Simulation summary

CF2 on Ir(100) by RPBE//rev-vdW-DF2 (remark: the same calculation in rev-vdW-DF2 missed its lab check) -> formation energy relative to HF(g), CH4(g) and H2(g) 2.28 eV
hydrogen adatom on the (211) face of rhodium with a pre-existing adlayer of 1.7 2,4-pentanedionate ligands per nm², 1.78 nm² cell, acac: acetylacetonate by rev-vdW-DF2 (remark: this method missed its lab check on clean surfaces) -> formation energy w.r.t. H2 gas -0.57 eV
AlH(CH3) adsorbed on Al-terminated RuAl(100) precovered with 2.5 Me-amd per nm², 1.61 nm² cell, Me-amd: N,N'-dimethylacetamidinate by optB88-vdW//rev-vdW-DF2 (remark: the same calculation in rev-vdW-DF2 missed its lab check on clean surfaces) -> energy of formation from Al(s) and CH4(g) -0.06 eV
a C vacancy near the interface of Al2O3 on 4H-SiC(0001), 4.0 Å into the 4H-SiC from interface 1, the Si face, (0001), of 4H-SiC against Al2O3, at a site bonded to 4 Si, Fermi level at the VBM of 4H-SiC, against graphite by r2SCAN (remark: one site in one model; not checked against measurements) -> E_form(q = +2) 2.39 eV, E_form(q = +1) 3.48 eV, E_form(q = 0) 4.78 eV, E_form(q = -1) 7.10 eV, E_form(q = -2) 9.48 eV
adsorbed H atom on the Si-terminated (10-12) surface of NbSi2 carrying 9.8 preadsorbed Si per nm², slab cell with a surface area of 1.53 nm² by r2SCAN+rVV10//rev-vdW-DF2 (remark: the same calculation in rev-vdW-DF2 missed its lab check on clean surfaces) -> formation energy w.r.t. H2 gas -0.62 eV, adsorption energy penalty vs. the clean surface (positive = weaker binding) -0.08 eV
an O vacancy near the interface of orthorhombic HfO2(100) on amorphous Al2O3, 1.0 Å into the amorphous Al2O3 from interface 2, at a site bonded to 2 Al + 1 Hf, Fermi level at the VBM of orthorhombic HfO2, against O2 molecules by HISS (remark: one site in one model; not checked against measurements) -> E_form(q = +1) 2.34 eV, E_form(q = 0) 6.88 eV
surface-bound CH3CH2C on silicon-terminated Mo5Si3(110) by rev-vdW-DF2 (remark: this method missed its lab check) -> formation energy with CH4(g) and H2(g) as reference states 1.88 eV
near-interfacial O_i defect in an a-Al2O3/a-In3GaZn2O8 stack, 2.8 Å into the amorphous In3GaZn2O8 from interface 1, bonded to 1 In + 1 O + 1 Zn at charge +2, bonded to 1 Al + 2 In + 1 Zn at charge -2, Fermi level at the VBM of amorphous In3GaZn2O8, against O2 molecules by r2SCAN (remark: one site in one model; its depth differs with its charge; not checked against measurements) -> E_form(q = -2) 1.93 eV
SiH3SiH2SiH2 adsorbed on the Ru/Si-terminated (110) facet of RuSi with CsCl-type structure at an Si precoverage of 14.4 per nm², slab cell with a surface area of 0.97 nm² by r2SCAN+rVV10//rev-vdW-DF2 (remark: the same calculation in rev-vdW-DF2 missed its lab check on clean surfaces; the surface itself rearranges) -> formation energy with SiH4(g) and H2(g) as reference states -0.47 eV
SiBrI adsorbed on Mo/Si-terminated tetragonal MoSi2(110) by RPBE//rev-vdW-DF2 (remark: the same calculation in rev-vdW-DF2 missed its lab check; some starts fell apart, so it may be short-lived) -> E_form using HBr, SiH4, HI and H2 gases as references -2.18 eV
near-interfacial O_i defect in an a-Al2O3/a-InGaZn4O7 stack, 0.7 Å into the amorphous Al2O3 from interface 1, bonded to 1 Al + 3 Zn at charge +1, bonded to 1 Al + 1 Ga + 1 Zn at charge -2, Fermi level at the VBM of amorphous InGaZn4O7, against O2 molecules by r2SCAN (remark: one site in one model; the defect moves or rebonds away from this site; not converged with the cell's size; its depth differs with its charge; not checked against measurements) -> E_form(q = +1) 1.06 eV
near-interfacial N_i defect in a SiO2/Si3N4 stack, 1.7 Å into the amorphous SiO2 from interface 1, bonded to 3 Si at charge +1, bonded to 2 Si at charge -3, Fermi level at the VBM of amorphous Si3N4, against N2 molecules by r2SCAN (remark: one site in one model; includes a wider rearrangement of the stack; the defect moves or rebonds away from this site; not converged with the cell's size; its depth differs with its charge; not checked against measurements) -> E_form(q = -2) 5.98 eV, E_form(q = -3) 6.47 eV
CF(ads) on O-precovered Ru(0001) with an O areal density of 9.8 × 10^14 cm⁻², slab cell with a surface area of 1.02 nm² by r2SCAN+rVV10//rev-vdW-DF2 (remark: the same calculation in rev-vdW-DF2 missed its lab check on clean surfaces) -> formation energy relative to CH4(g), HF(g) and H2(g) 1.78 eV, adsorption energy penalty vs. the clean surface (positive = weaker binding) 0.66 eV
F at an interstitial site in amorphous Ga-Zn oxide (Ga:Zn = 5:1 at. ratio), site where it relaxes to a fluoride ion in charge state -1, F coordinated to two Ga atoms at 1.94 and 1.96 Å, E_F at the CBM, relative to ½F2 by r2SCAN (remark: a learned potential made the glass; not checked against measurements; one site in one model) -> E_form, charge state -1 -3.47 eV
V_N near the HfO2/GaN(0001) interface, 1.5 Å into the GaN from interface 1, the Ga face, (0001), of GaN against HfO2, at a site bonded to 4 Ga, Fermi level at the VBM of GaN, against N2 molecules by r2SCAN (remark: one site in one model; not checked against measurements) -> E_form(q = 0) 3.98 eV, E_form(q = -1) 6.04 eV
interstitial O in the near-interface region of the Al2SiO5/GaN(0001) system, 0.0 Å into the amorphous Al2SiO5 from interface 2, the N face, (000-1), of GaN against Al2SiO5, bonded to 1 Al + 3 Ga at charge +2, bonded to 1 Ga + 2 Si at charge -2, Fermi level at the VBM of GaN, against O2 molecules by HSE06 (remark: one site in one model; includes a wider rearrangement of the stack; the defect moves or rebonds away from this site; its depth differs with its charge; not checked against measurements) -> E_form(q = +2) -3.24 eV